Simulation summary

revPBE gives Na6PBi (P-6m2, #187) (remark: doubtful: it includes the strain energy of another functional's geometry) a ΔHf of -0.3 eV atom⁻¹.